Compound, Space group, System, Functional, Remark, Result
rutile-type TiO2 with 2 Ga and 1 W substituted on the Ti sublattice per 16-formula-unit cell, -, "lowest-energy configuration found, zero stress, space group Fmm2", GGA-PBEsol, not checked against measurements, theoretical band-gap energy 1.90 eV
(001)Si/HfO2 structure, -, O atom (bonded to 1 Si at 1.63 Å and 1 Hf at 2.08 Å with an angle of 131°; 2.0 Å from the defect's centre; 0.9 Å into the amorphous HfO2 from the interface) at a Si vacancy (charge 0; 0.4 Å into the Si from the interface) in a stack, HSE, one small model of the interface, "oxygen partial atomic charge (IAO scheme, ground state) -0.88 e"
NbSi2, P6222, "Ni migration by the vacancy mechanism, on Nb's site, paired with a vacancy of Nb", r²SCAN, not checked against measurements; an upper bound; activation energies built on it missed their lab check, "migration energy along [001] 4.54 eV; Em (3D), upper bound 4.70 eV; energy of the highest solute–vacancy exchange transition state above the lowest-energy solute–vacancy pair 2.40 eV"
V_O carrying 2 extra H atoms near the amorphous SiO2/orthorhombic Hf0.5Zr0.5O2(100) interface, -, "at a depth of 0.3 Å in orthorhombic Hf0.5Zr0.5O2, measured from interface 1", HSE, one site in one model; its depth differs with its charge; this method missed its lab check, "Et − EV (+2/0, o-Hf0.5Zr0.5O2) 3.89 eV"
Zn atom inserted into amorphous ZrSiO4, -, EF halfway between the valence and conduction band edges, r²SCAN, not checked against measurements; a learned potential made the glass, minimum-energy charge state q 2 e
Ru2Al3, I4/mmm, "Ni migration by the vacancy mechanism, on Al's site, paired with a vacancy of Al", r²SCAN, -, QTAIM charge of Ni in the ground-state configuration -0.70 e; magnetic moment of Ni in the lowest-energy state 0.71 Bohr magnetons; ground-state relaxation volume -9.9 Å3; d_min(Ni-Al) in the lowest-energy configuration 2.52 Å; d_min(Ni-Ru) in the lowest-energy configuration 2.53 Å
reaction Pt(CH3)3(Cp)* → Pt(CH2)(CH3)2(Cp)* + H* on Si-terminated PtSi(011) (axes b < a < c) precovered with 15.8 Si per nm², -, slab cell with a surface area of 1.58 nm², rev-vdW-DF2, this method missed its lab check on clean surfaces' barriers; the search may have missed a lower arrangement of the layer, Ea from the adsorbed reactant 1.80 eV; ETS − E(gas-phase reactant) 1.16 eV
bare (110)-oriented copper surface, -, "ordered monolayer of the thiol C4H10S (R-SH → RS* + ½ H2, R = butyl), 4.46 molecules/nm², 2 per cell", r2SCAN+rVV10 on rev-vdW-DF2 geometries, this kind of calculation missed its lab check; without the metal adatoms that real thiolates bind; such changes were mostly too negative; a thicker slab binds a little more weakly, ΔWF upon coating -0.39 eV
rock-salt lead(II) selenide, -, Hf_Pb center, r2SCAN+rVV10 with HSE06 band edges, a further charge may be stable; this method missed its lab check, most positive stable charge state 2 e; q_min (lowest stable charge state) 0.00 e
"freestanding (101)-oriented HfO2 thin film 8 cation layers thick, cut from the ferroelectric orthorhombic Pca2_1 phase", -, "polar axis ∥ c, double-sided NH3 adsorption at 3 per 36 Å² per face", r2SCAN+rVV10, not checked against measurements; includes the effect of the field from its faces' net charge; it may have no barrier to the lower form; only metastable, E − E_min (E_min: lowest energy found for this film) 71 meV per cation
amorphous GeS2, -, "reaction S-S + HBr → S-Br + H-S of one molecule with one S-S bond, at one 2.06 Å bond picked for a low transition state, with the attacked S bonded to 1 S and 1 Ge, and the leaving S to 2 S at an angle of 107° to the bond, with the molecule beside it, before it reacts", r2SCAN+rVV10, a learned potential made the glass, distance between the attacked and leaving S atoms 2.06 Å; internuclear distance r between the attacked sulfur and the bromine of the attacking molecule 7.79 Å; distance between the Br of the molecule and the transferred H 1.46 Å; internuclear distance r from the migrating H to the leaving-group S 6.49 Å
the aqueous oxidation of the Ge-H bond of Ge(GeH3)3-H (a cluster model of germanium) by H2O2 with HCl, -, "3 further explicit waters, etchant at 1 mol/L, its parts already together, one-step oxidation", ωB97M-V/C-PCM//B3LYP-D4, this method missed its lab check, "ΔGRC relative to isolated reactants (T = 25 °C) 64.1 kJ/mol; Gibbs energy at 25 °C of the activated complex (forming Ge···O and H···O, breaking Ge···H and O···O) minus that of the isolated reactants 136.9 kJ/mol; relative free energy of the product complex (PC) at 25 °C, with the sum of the isolated reactants set to zero -337.3 kJ/mol"